Calculated properties

HSE06 hybrid DFT run on Gd2Zr2O5Se2 (I4/mmm, #139) finished: calculated least direct gap = 2.72 eV
r2SCAN meta-GGA run on Ta3WRu (Cmcm) finished: mean Bader basin volume (Ta) = 15.1 Å³, mean Bader basin volume (W) = 18.9 Å³, mean Bader basin volume (Ru) = 18.7 Å³